Simulation summary

compound  space group  method  calculated minimum vertical gap between the valence and conduction bands [eV]
CoMn2TaO6  P1  DFT (r2SCAN)  1.03